Simulation summary

When CuMg30GaV16O72 (space group P3, no. 143) is calculated with r2SCAN, without spin-orbit coupling, at 300 K, the electron effective mass for density of states calculations is 7.23 m₀ and the hole DOS mass is 22.03 m₀.

When Ag3InF6 (space group P-31c, no. 163) is calculated with r2SCAN+rVV10, the electron effective mass for density of states calculations is 0.45 m₀, the hole DOS mass is 20.53 m₀, the minimum interband spacing to the next-higher band over near-edge electron states is 1.78 eV, the m*_e along the lightest axis is 0.42 m₀, the electron effective mass in the heaviest direction is 0.54 m₀ and the energy separation between the CBM and the opposite-spin conduction band edge is 0.00 eV.